With r²SCAN+rVV10, we obtain for A15 AuZr₃ a cohesive energy per atom of 5.82 eV atom⁻¹.

With r²SCAN+rVV10, we obtain for Ag2Nb(S2)(P2S6) (Pnma) a cohesive energy per atom of 3.93 eV atom⁻¹.

Calculations on α-KHF2 (I4/mcm) with r²SCAN yield a cohesive energy per atom of 3.65 eV atom⁻¹.

Calculations on indium antimonide (InSb) with r²SCAN yield a cohesive energy per atom of 2.71 eV atom⁻¹. Experimentally, it has a cohesive energy of 2.8 eV per atom (zincblende).

With r²SCAN, we obtain for beryllonite (sodium beryllium phosphate) a cohesive energy per atom of 5.48 eV atom⁻¹.

Calculations on sillenite Bi₁₂GeO₂₀ with r²SCAN yield a cohesive energy per atom of 4.03 eV atom⁻¹.

With r²SCAN+rVV10, we obtain for BaGd₂O₅Zn (#62) a cohesive energy per atom of 6.13 eV atom⁻¹.

With r²SCAN+rVV10, we obtain for Mn₂Ta Laves phase a cohesive energy per atom of 5.20 eV atom⁻¹.

With r²SCAN, we obtain for In₂Li₂S₆Si (#9) a cohesive energy per atom of 3.80 eV atom⁻¹.

Calculations on rock-salt PbSe (Fm-3m) with r²SCAN yield a cohesive energy per atom of 3.35 eV atom⁻¹. In the lab, it shows a cohesive energy of 523 kJ/mol (heats of formation).

With r²SCAN, we obtain for sodium sulfite (Na₂SO₃) (#147) a cohesive energy per atom of 4.08 eV atom⁻¹. Experimentally, it has a cohesive energy of 2364 kJ/mol (298 K).

Calculations on InSb2Se4Br (C2/m) with r²SCAN+rVV10 yield a cohesive energy per atom of 3.07 eV atom⁻¹.

Calculations on cubic strontium fluoride with r²SCAN+rVV10 yield a cohesive energy per atom of 5.52 eV atom⁻¹. Experiment gives SrF2 (Fm-3m) a cohesive energy of 5.28 eV per atom (heats of formation).

With r²SCAN, we obtain for Sr3Cu2Sc2O5S2 (I4/mmm) a cohesive energy per atom of 5.60 eV atom⁻¹.

Calculations on C14 Laves phase Fe₂Ta (structure relaxed at the r²SCAN level) with RPA yield a cohesive energy per atom of 5.66 eV atom⁻¹.

Calculations on cubic perovskite CsCaCl3 (Pm-3m) with r²SCAN+rVV10 yield a cohesive energy per atom of 4.08 eV atom⁻¹.